{"compound": "tetragonal Al4NiSr2Ge2", "space_group": "I4/mmm, tetragonal", "method": "DFT-r2SCAN", "interband part of Im ε(ω) at a photon energy of 0.5 eV": 21, "interband part of Im ε(ω) at a photon energy of 0.75 eV": 15, "interband part of Im ε(ω) at a photon energy of 1 eV": 11, "interband part of Im ε(ω) at a photon energy of 1.25 eV": 7.7, "interband part of Im ε(ω) at a photon energy of 1.5 eV": 9.6, "interband part of Im ε(ω) at a photon energy of 2 eV": 20}
{"compound": "Sr2YbS3", "space_group": "P-3m1", "method": "r2SCAN+rVV10", "interband part of Im ε(ω) at a photon energy of 3 eV": 0.52, "interband part of Im ε(ω) at a photon energy of 5 eV": 4.3}